Computed values

At the rev-vdW-DF2 level, Co(CH3N(CH2)CH2CH2N(CH3)CH3)/CoSi(100) (Co/Si-terminated) shows a shortest bond from adsorbate Co to surface Si of 2.19 Å, a shortest bond from adsorbate Co to surface Co of 2.56 Å, a shortest bond from adsorbate C to surface Co of 1.97 Å, a longest Co-N bond length within the adsorbate of 2.19 Å, a longest C-N bond length within the adsorbate of 1.50 Å and a C-C bond length within the adsorbate of 1.51 Å.
At the rev-vdW-DF2 level, Co(CO) adsorbed on Co-precovered (2.7 nm⁻²) Si-terminated CoSi2(111) (in-plane cell area 1.12 nm²) shows a shortest bond from adsorbate Co to surface Si of 2.26 Å, a shortest bond from adsorbate Co to surface Co of 2.61 Å, a Co-C bond length within the adsorbate of 1.76 Å and a C-O bond length within the adsorbate of 1.16 Å.